crystal  space group  method  formation energy per atom [eV/atom]
tetragonal Sr2HgH6  I4/mmm  DFT (LDA)  -0.56